DFT results

O2Ti (P3221), (10-11) surface plane, d_slab = 3.9 Å / DFT (PBEsol) / surface energy: 0.54 J/m2 [observed: O2Ti (rutile, P42/mnm): mean surface energy 2.2 J/m² (calorimetry)]
zincblende CdTe, (110) surface plane, d_slab = 20.6 Å / PET-OMAD-S (machine-learned potential) / surface energy: 0.26 J/m2
Cd2FN (R-3m), (11-20) surface plane, d_slab = 6.9 Å / PET-OMat-S (machine-learned potential) / surface energy: 0.77 J/m2
Cu (Fm-3m), (110) surface, 3.8 Å film / AM05 (remark: doubtful: it includes the strain energy of another functional's geometry) / surface energy: 1.88 J/m2 [observed: Cu (Fm-3m): mean surface energy 1.75 J/m² (in ultra high vacuum or helium)]
Al2As2GaSb (I-4m2), (100) surface plane, d_slab = 4.2 Å / DFT (PBE) / surface energy: 0.48 J/m2
Ge2Hf (Cmcm), (001) surface plane, d_slab = 3.7 Å / DFT-LDA / surface energy: 1.56 J/m2
rutile GeO2 (P42/mnm), (110) surface, 9.5 Å film / DFT-LDA (remark: doubtful: it includes the strain energy of another functional's geometry) / surface energy: 1.34 J/m2
AsIn4P3 (Cm), (010) surface plane, d_slab = 10.5 Å / PET-MAD-S 1.6 (machine-learned potential) / surface energy: 0.60 J/m2
GaN2Sc (P3m1), (11-20) surface plane, d_slab = 6.7 Å / PET-OMAD-S+D3(BJ) (machine-learned potential) / surface energy: 1.84 J/m2
cuprite Cu2O, (111) surface plane, d_slab = 7.3 Å / PBEsol+D3(BJ) (remark: doubtful: it includes the strain energy of another functional's geometry) / surface energy: 1.36 J/m2
AgTi2 (I4/mmm), (110) surface plane, d_slab = 8.1 Å / DFT (PBE) (remark: doubtful: it includes the strain energy of another functional's geometry) / surface energy: 1.81 J/m2
TiSiGe (F222), (110) surface, 4.2 Å film / DFT (PBE) (remark: doubtful: it includes the strain energy of another functional's geometry) / surface energy: 1.74 J/m2
L10 CuNi (P4/mmm), (101) surface plane, d_slab = 6.0 Å / PET-MAD-S 1.6 (machine-learned potential) / surface energy: 1.97 J/m2
BiCuOTe (P4/nmm), (100) surface plane, d_slab = 6.0 Å / DFT-LDA (remark: doubtful: it includes the strain energy of another functional's geometry) / surface energy: 0.72 J/m2
GeO4Sn (P-421m), (100) surface plane, d_slab = 4.6 Å / r2SCAN meta-GGA / surface energy: 1.02 J/m2
FeB-type SiTi, (001) surface plane, d_slab = 5.0 Å / SevenNet-l3i5 (machine-learned potential) / surface energy: 2.22 J/m2